β-HfB2O5; r2SCAN; D_calc: 6.87 g cm⁻³; signed distance to the hull of all other phases (positive above): -15 meV per atom; cohesive energy of the solid: 7.14 eV per atom
LuPuO4 (Fddd, no. 70); r2SCAN; modulus of rigidity: 71 GPa; tensile modulus: 191 GPa
gamma-Mg2GeO4; r2SCAN; D_calc: 4.39 g cm⁻³; signed distance to the hull of all other phases (positive above): -18 meV per atom; cohesive energy of the solid: 5.23 eV per atom; vs experiment: density 4.389 g/cm³ (spinel, single crystal, 298 K)
Sc2Zr3Hg4B8 (P-3m1); r2SCAN; D_calc: 8.88 g cm⁻³; signed distance to the hull of all other phases (positive above): 31 meV per atom; cohesive energy of the solid: 5.26 eV per atom; density of states at the Fermi level: 0.20 per eV per atom
SnGe2S6 (Fdd2, no. 43), (111) surface plane; r2SCAN+rVV10; surface energy σ: 0.27 J/m2
MgCuGa2 (P4/mmm, no. 123), (103) surface plane; r2SCAN; work function Φ: 4.14 eV
TiSi15C16 (P3m1, no. 156); r2SCANh; atomic volume: 10.4 Å³/atom
Mg3BeTe4 (Pmn2_1, no. 31); DD-RSH-CAM with spin-orbit coupling; calculated bandgap difference (lowest direct − fundamental, DD-RSH-CAM): 0.00 eV
Ba11BiCu6W6O36 (P1); r2SCAN+U; signed distance to the hull of all other phases (positive above): 30 meV per atom; density of states at the Fermi level: 0.10 per eV per atom
charge-disproportionated CaFeO3, (011) surface plane; r2SCAN; surface energy σ: 1.24 J/m2
Cu2HgGeTe2S2 (Fmm2); r2SCAN; bulk modulus K: 58 GPa
Sb2Se3 (C2/m); HSE06+D3; net magnetic moment μ: 0.00 μB/atom